DFT results

RPBE ΔSCF on r²SCAN+rVV10 geometries predicts that a surface Ir atom (bonded to H and 9 Ir; 1.2 Å below the adsorbate-free surface's top heavy atom) beside intact adsorbed C2H6 on Ir(111), with a quarter layer of O in fcc hollows (2×2) (coverage 0.98 per nm²) has an Ir 4f7/2 BE (vs. E$_{F}$, one-point calibration to experiment) of 60.20 eV and an Ir 4f7/2 core-level shift with respect to the substrate line of -0.61 eV.